DFT results

1. AsB2N [P3m1]: DFT-r2SCAN (remark: doubtful) density of states within about 0.2 eV of the Fermi level 0.024 states/eV per atom